First-principles data

crystal & space group & system & theory & remark & DOS within ~0.4 eV of EF [states/eV per atom] \\
\hline
Hf5Zr2N7 & No. 12 & N-site O (O_N) (site 3 of 4), 7.14% O & DFT (PBE) & - & 0.320 \\
NaBaGa3P4 & P-43m & - & DFT (PBE) & doubtful & 0.156 \\
Ti2AlSi2Ge & No. 5 & - & SCAN & - & 0.516 \\
TaMoS4 & - & sheet & r2SCAN meta-GGA & - & 0.422 \\
TiNbAlC & No. 164 & Ti-site W (W_Ti), 1 in 8 & LAK & - & 0.332 \\
Li2MgBi & No. 123 & Bi-site In (In_Bi), 1 in 8 & r2SCAN meta-GGA & doubtful & 0.279 \\
GeSi2C2Sn & P3m1 & Ga substituting for Ge, 25% Ga & rev-vdW-DF2 & - & 0.129 \\
RuCu2Al6 & No. 164 & - & DFT (PBE) & - & 0.388 \\